DFT results

crystal, symmetry, case, method, result
calcium iridium oxide (Ca2Ir3O8), No. 166, "neutral interstitial calcium (Ca_i), 26-atom cell, from the pure elements", r2SCAN, defect formation energy -3.00 eV
Ir2InGa intermetallic, No. 123, -, r2SCAN, average DOS within approximately ±0.4 eV of the Fermi level 0.304 states/eV per atom